Simulation summary

With SevenNet-0 (machine-learned potential), we obtain for Cr3N8Nb2Ti3 (space group #6) a bulk modulus K of 188 GPa. Calculations on HfSi8Ti2Zr (space group #21) with PET-OMat-S (machine-learned potential) yield an average volume per atom of 15 Å³ per atom. With PET-MAD-S 1.6 (machine-learned potential), we obtain for S4TaW (space group #187) (remark: doubtful: it includes the strain energy of another functional's geometry) an enthalpy of formation of -1.1 eV atom⁻¹. Calculations on Pb3SiC2 (space group P3m1) (at 0.5 GPa) with r2SCAN meta-GGA yield an average volume per atom of 20 Å³ per atom. Calculations on Hf3Si5W4 (space group #8) with DFT (PBE) yield a density of 11.65 g/cm³, a mean distance to the closest neighbouring atom of 2.540 Å, a lattice constant a of 10.63 Å, a b-axis length of 4.438 Å, a c-axis lattice parameter of 8.528 Å and a lattice parameter β (conventional cell) of 90.92 deg. With DFT (PBE), we obtain for GaAlNSb (space group Pmm2) a density of states within about 0.2 eV of the Fermi energy of 0.329 states/eV per atom and an average electron speed at the Fermi level of 7.342 10⁵ m/s. Calculations on C3GePb3Sn (space group #25) with DFT-LDA yield a density of states within about 0.2 eV of the Fermi energy of 0.172 states/eV per atom. Calculations on Bi2O2Se (space group #139) (P = 4.5 GPa) with MACE-MPA-0 (machine-learned potential) (remark: without LO-TO splitting) yield a highest Γ-point phonon frequency of 437 cm-1.